## an O vacancy near the interface of monoclinic HfO2(001) on amorphous SiO2, 0.2 Å into the monoclinic HfO2 from interface 1, at a site bonded to 2 Hf + 1 Si
DFT (r2SCAN) results
remark: one site in one model; the same calculation in HSE06 missed its lab check
transition level above valence band of monoclinic HfO2 (0/-1): 4.47 eV